Computed values

According to r²SCAN+U, Lu₂MgNiO₆ (P2₁/c, no. 14) has a volume of 10.3 Å³ per atom.
According to r²SCAN+rVV10, Ga2Al2Ge4TeSe3 (R3m) has a volume of 25.0 Å³ per atom.
According to r²SCAN+rVV10, Ta₃Se₇ (Pmmn, no. 59) has a volume of 22.3 Å³ per atom.
At the r2SCAN level, Mo₆C₅ (P6₃/mmc, no. 194) shows a volume of 10.9 Å³ per atom.